Simulation summary

Crystal & Space group & System & Theory & Remark & Result \\
\hline
tetragonal Ca1 Ni2 P2 & No. 139 & - & DFT-PBEsol & not checked against measurements & ρλ along the a axis at constant λ 13.7 ×10⁻¹⁶ Ω m²; ρλ along the c axis at constant λ 9.73 ×10⁻¹⁶ Ω m²; ρλ averaged over directions at constant λ 12.1 ×10⁻¹⁶ Ω m² \\
the gas-phase reaction Al(Me-amd)(CH3)2 → AlH(CH3)2 + CH3NC(CH3)NCH2 & - & Me-amd: N,N'-dimethylacetamidinate & RPBE//ωB97M-V & the same calculation in ωB97M-V missed its lab check on main-group barriers; the saddle lies below the separated products; a bond opens before this saddle, over an unknown barrier & ΔH‡_298 (single step) 184.6 kJ/mol \\
O adatom layer on CoSi₂(110) terminated by both Co and Si atoms & - & 1.21 nm² cell & harmonic free energies on optB88-vdW//rev-vdW-DF2 & not checked against measurements; rough, and ignores reactions; a lower bound, as no denser layer was counted & equilibrium coverage at 200 °C and 10 Pa O₂ 19.8 per nm²; equilibrium coverage at 300 °C and 10 Pa O₂ 19.8 per nm²; equilibrium coverage at 400 °C and 10 Pa O₂ 19.8 per nm² \\
3R-stacked bilayer WSe₂ (AbA BcB) & - & under a vertical pressure of 1 GPa, sites lettered from the bottom, anions in capitals & r2SCAN+rVV10 & not checked against measurements & E_VBM(Γ) − E_vac (top side) -5.181 eV; share of the VBM partial charge density in layer 1 from the bottom 46 %; share of the VBM partial charge density in layer 2 from the bottom 54 %; CB edge position (K point) vs. top vacuum level -3.728 eV; layer-projected weight of the conduction band minimum (CBM) on layer 1 from the bottom 100 %; layer-projected weight of the conduction band minimum (CBM) on layer 2 from the bottom 0.00 % \\
interstitial N inside the layer in free-standing monolayer ZrNCl (β) & - & - & r2SCAN+rVV10 & one charge is never the lowest in HSE06 (negative U); such values missed their lab check & donor level (0/1+) above E_v 0.85 eV; donor level (0/1+) below E_c 1.34 eV; absolute (+1/0) transition level (vacuum level = 0) -6.09 eV; acceptor level (1−/0) above E_v 1.07 eV; acceptor level (1−/0) below E_c 1.12 eV; absolute (0/-1) transition level (vacuum level = 0) -5.88 eV \\
calcium-doped tetragonal ZrO₂ (space group P42/nmc) with Ca on 3.12% of its cation sites and compensating vacancies on 1.56% of its O sites & - & clamped to the polar phase's (001) plane at -1% biaxial strain, in its own lowest orientation, one quasi-random Zr31CaO63 cell & DFT (LDA) & not checked against measurements & shortest cell edge in the pseudocubic setting 4.970 Å; pseudocubic lattice parameter b_pc, with a_pc ≤ b_pc ≤ c_pc 5.050 Å; length of the longest pseudocubic cell edge 5.162 Å \\
diamond (C) & - & Ba substitutional & r2SCAN with HSE06 band edges & not converged with the cell's size; such peaks were too low in GaN & PL band maximum ħω_max for radiative capture of a CBM electron in charge state +1 3.18 eV \\
the reaction Al(N(CH3)2)3* + TiBr4* → Al(N(CH3)2)3Br* + TiBr3* on Al-terminated γ-TiAl(110) & - & - & rev-vdW-DF2 & this method puts whole depositions too far uphill & energy of reaction with all species adsorbed separately 0.27 eV \\
amorphous SiOₓ with x = 1.5 (modelled as Si44O66) & - & one H2 molecule, at one cell's lowest site, centred 3.05 Å from the nearest atom of the undisturbed glass, closest contact H to O 2.89 Å, at rest & r2SCAN+rVV10 & the glass is a bond-switching model & net charge of the molecule from Bader analysis 0.00 e; internuclear distance of the molecule's bond 0.747 Å; max. glass-atom displacement 0.03 Å; distortion energy of the glass matrix 0.00 eV \\
α-Si3N4 & P31c & Re on Si's site, on the 6c site with 4 N neighbours at a mean 1.74 Å & DFT-HSE06 & a charge may not be stable; the carriers may be the host's own & minimum stable charge state -5 e \\
w-GaN(0001) capacitor (Mo(110) electrodes, shorted, V = 0) & - & 8 cation planes thick, bcc Mo strained to fit the film, abrupt single-domain model & r2SCAN+rVV10 & not checked against measurements; a band edge is near the Fermi level in r2SCAN+rVV10, so carriers may spill into the film & polarisation perpendicular to the film for its central atomic structure at E = 0, relative to the h-BN-like layered phase 136.6 μC/cm²; electric displacement field (D) at the film midplane 139.9 μC/cm² \\
gaseous BMe2(NCO) & - & name: (isocyanato)dimethylborane & binary-encounter-Bethe (BEB) theory on Hartree-Fock orbitals with an ωB97M-V threshold & not checked against measurements & 12 eV total electron ionisation (EI) cross-section 0.154 Å²; 15 eV total electron ionisation (EI) cross-section 0.736 Å²; 20 eV total electron ionisation (EI) cross-section 2.97 Å²; 30 eV total electron ionisation (EI) cross-section 6.76 Å²; 50 eV total electron ionisation (EI) cross-section 10.2 Å²; 70 eV total electron ionisation (EI) cross-section 11.2 Å² \\
Ir(111)-(2×2) with 0.25 ML of O in fcc sites & - & Ge atom (in GeH2; bonded to 2 H, and to 2 Ir of the surface) of reacted GeH4 (split into GeH2 (on Ir) and 2 × H (on Ir)), coverage 0.98 per nm² & RPBE ΔSCF on r2SCAN+rVV10 geometries & its lab check passed, but had no case like this; a 3p hole stands in for the 3d one; other products may be lower & binding energy of the Ge 3d5/2 photoemission line (zero at the Fermi level, calibrated using one measured line) 29.15 eV \\
reaction 2 Ni(acac)2(g) + SiCl4(g) + 4 H2(g) → Ni2Si(s) + 4 CH3C(O)CHCCH2(g) + 4 HCl(g) + 4 H2O(g) & - & acac: acetylacetonate & CCSD(T) with measured sublimation enthalpies and rev-vdW-DF2's formation energy of the solid & - & 298 K reaction enthalpy 7.69 eV \\
HfO₂, tetragonal, S.G. P42/nmc, cation sites 6.25% Gd and 6.25% Ta & - & stress-free, one quasi-random Hf28Gd2Ta2O64 cell & DFT-r2SCAN & not checked against measurements; the tetragonal cell is distorted, and is tetragonal only on average & shortest cell edge in the pseudocubic setting 5.087 Å; pseudocubic lattice parameter b_pc, with a_pc ≤ b_pc ≤ c_pc 5.090 Å; length of the longest pseudocubic cell edge 5.222 Å \\
Mo(110) with half a monolayer of O adsorbed at three-fold hollows in a (2×1) pattern & - & Si atom (in ClH2Si; bonded to 2 H and Cl, and to O of the surface) of reacted SiH2Cl2 (split into ClH2Si (on O) and Cl (on Mo)), coverage 0.89 per nm² & PBEsol ΔSCF on r2SCAN+rVV10 geometries & its lab check passed, but had no case like this; other products may be lower & binding energy of the Si 2p3/2 photoemission line (zero at the Fermi level, calibrated using one measured line) 102.03 eV \\
gaseous GaF2(NMe2) & - & - & RPBE//r2SCAN+rVV10 & only r2SCAN+rVV10 has a lab check's verdict & E_dim per dimer (negative = bound) -1.77 eV \\
amorphous-phase SiO₂ & - & reaction Si-O + CH3OH → Si-OCH3 + H-O of one molecule with one Si-O bond, at one 1.61 Å bond picked as typical, with the attacked Si bonded to 4 O, and the leaving O to 2 Si at an angle of 158° to the bond & transition-state theory on r2SCAN+rVV10 & not checked against measurements; a learned potential made the glass; may be several orders of magnitude too high; rough, as the saddle's unstable mode wasn't resolved; no tunnelling or back reaction & log₁₀ k (k in s⁻¹, from the reactant complex, 25 °C) -14.8; common logarithm of the rate per bond in s⁻¹ at sorption equilibrium with 1 bar of gas at 25 °C -19.4 \\
bare Cu(111) slab & - & RuO4 adsorbed on a full inhibitor layer of 1,3-dimethylimidazol-2-ylidene (bound by IMe → C5H7N2* + ½ H2; 3.4 per nm²), 1.48 nm² cell & transition-state theory on r2SCAN+rVV10 & not checked against measurements; the inhibitors move aside, over an unknown barrier; with estimated vibrations & Arrhenius activation energy of molecular desorption at 250 °C 3.41 eV; log10(ν_des / s⁻¹) for desorption of the intact molecule at 250 °C 17.0; common logarithm of k_des in s⁻¹ for the molecularly adsorbed species leaving intact at 150 °C -23.6; common logarithm of k_des in s⁻¹ for the molecularly adsorbed species leaving intact at 250 °C -15.8; common logarithm of k_des in s⁻¹ for the molecularly adsorbed species leaving intact at 350 °C -10.5 \\
a-InGaZnO (In:Ga:Zn = 2:1:1) & - & O vacancy (charge +1; the missing O was bonded to 1 In, 1 Ga and 1 Zn; nearest metals Zn at 1.7 Å, Ga at 2.0 Å, In at 2.2 Å, Ga at 2.8 Å and Zn at 3.5 Å) & HSE06 on r2SCAN geometries & not checked against measurements; a learned potential made the glass; it may ionize in a larger cell; this form is never the stable one in HSE06 & RMS field spread σ_B of the whole In, Ga and H EPR hyperfine pattern about its center of gravity 61.9 mT; standard deviation of the full EPR spectrum due to In, Ga and H hyperfine splittings excluding the largest-contributing nucleus 11.0 mT; spin PR (fraction of the ~170-atom supercell) 0.050 \\
Au & Fm-3m & Sn on Au's site & RPBE & the same calculation in PBEsol missed its lab check & defect relaxation volume 5.7 Å3; dE_f/dε for biaxial strain in the (111) plane, tension positive -25 meV/%; dE_f/dε (uniaxial stress ∥ [100], tensile ε > 0) -3 meV/% \\
non-crystalline In-Ga oxide of metal composition In:Ga = 1:1 & - & O atom (bonded to 2 In and 1 Ga; 3.77 Å from the defect) at an O vacancy (charge +2; the missing O was bonded to 3 In and 1 Ga; nearest metals In at 2.2 Å, Ga at 2.3 Å, In at 2.5 Å, In at 2.6 Å and Ga at 3.8 Å) & DFT-r2SCAN & not checked against measurements; a learned potential made the glass; without the cell's charged background, about 0.2 eV higher per unit of positive charge; with the core hole its sign may differ & O 1s binding energy shift without final-state effects, relative to the O average in the defect-free film -0.16 eV; O 1s BE shift (initial state only, same atom, defective minus pristine) 0.07 eV \\
amorphous Al₂O₃ film surface with an areal OH density of 7.2/nm² & - & reaction O-H* + MoCl5 → O-MoCl4* + HCl, 1.11 nm² cell & r2SCAN+rVV10 & not checked against measurements; one patch of a glass that a learned potential made; other bonds change too; the slab has a lower form & reaction energy with the products still adsorbed, referenced to the separated reactants -2.12 eV; overall energy change of reaction from isolated reactants to isolated products -1.59 eV; byproduct desorption energy, E_des 0.53 eV \\
bare Ru(0001) slab & - & reaction HfCp(NMe2)3 → Hf(C5H5)(NMe2)2* + NMe2* (HfCp(NMe2)3 = (cyclopentadienyl)tris(dimethylamido)hafnium) at a full inhibitor layer of 1,2,4-triazole (bound by triazole → C2H3N3*; 3.8 per nm²), less one molecule per cell,, 1.57 nm² cell & r2SCAN+rVV10 & an unconfirmed saddle & net Bader charge of the reacting Ru atom at the TS 0.25 e; net Bader charge of the reacting Hf atom at the TS 2.38 e; net Bader charge of the reacting N atom at the TS -1.05 e \\
polar dissociation of an isolated SiH₂Br molecule to SiHBr⁺ and H⁻ by electron impact & - & - & B2GP-PLYP-D3(BJ)//ωB97X-D3(BJ) & not checked against measurements & 0 K thermochemical threshold energy 10.87 eV \\
ZrO₂:La (monoclinic P21/c, 6.25 cat.% La, compensating V_O at 1.56% of O sites, dopants sequentially filling adjacent cation planes ⊥ polar-phase c axis) & - & stress-free, Zr30La2O63 cell & DFT-HSE06 & not checked against measurements & shortest cell edge in the pseudocubic setting 5.196 Å; pseudocubic lattice parameter b_pc, with a_pc ≤ b_pc ≤ c_pc 5.222 Å; length of the longest pseudocubic cell edge 5.362 Å \\
gaseous SbCl2I & - & name: dichloroiodoantimony & ωB97M-V without VV10//ωB97X-D3(BJ) & not checked against measurements & α_iso (static, electronic) 15.7 Å3 \\
hydroxylated monoclinic HfO2(-111), with 2.3 terminal OH and 2.3 bridging OH per nm² & - & Hf atom (in C12H27HfO3; bonded to 3 O, and to 2 O of the surface) of the adsorbed product of the step O-H* + Hf(OtBu)4 → O-Hf(OtBu)3* + tBuOH, coverage 0.76 per nm² & HSE06 ΔSCF on r2SCAN+rVV10 geometries & its lab check passed, but had no case like this; the product may have lower forms; less sure for a transition metal in a compound & Hf 4f7/2 binding energy shift relative to the substrate peak 0.08 eV \\
barium-doped tetragonal ZrO₂ (space group P42/nmc) with Ba on 3.12% of its cation sites and compensating vacancies on 1.56% of its O sites & - & clamped to the polar phase's (001) plane at 0% biaxial strain, in its own lowest orientation, one quasi-random Zr31BaO63 cell & r2SCAN+rVV10 & - & mean Born charge of barium 2.83 e; mean Born charge of zirconium 5.40 e; mean Born charge of oxygen -2.70 e \\
gaseous [W(NH2)5]2 & - & - & PBE0-D3(BJ) & a ground state's spin is unsure & ΔE_ST (E_T − E_S) -0.2 kJ/mol \\
layered hexagonal (held flat) Al0.75Sc0.25N with La on 16.7% of the cation sites & - & clamped to the wurtzite phase's (0001) plane at +2% biaxial strain, one quasi-random Al28Sc12La8N48 cell & r2SCAN+rVV10 & not checked against measurements & relative energy (wurtzite film = 0) 221.2 meV per formula unit \\
sodium- and gallium-codoped wurtzite ZnO, with 25% and 25% of cation sites occupied, respectively & - & stress-free, one quasi-random Zn24Na12Ga12O48 cell & r2SCAN+rVV10 & - & effective coordination number of oxygen 3.3; mean interatomic distance from O to its bonded neighbors 1.945 Å \\